r²SCAN run on Na2Ca2Cu5O10 in C2/m finished: formation energy = -1.43 eV per atom
r²SCAN run on Rb₃Pd₈Tl₄ in R3̄m, No. 166, no spin finished: crystallographic density Dx = 6.75 g/cc, atomization energy per atom = 2.97 eV per atom, total density of states (TDOS) at EF = 0.40 per eV per atom